* Al3Zr (zirconium trialuminide) (I4/mmm), randomly distributed Al vacancies, Strukturbericht D023, 12.0 defects/100 lattice sites = 16% of Al sites: PBEsol (remark: a cell changed shape, which a film might not allow; not fully relaxed) closest Zr···Zr contact 3.13 Å, closest Zr···Al contact 2.72 Å, closest Al···Al contact 2.62 Å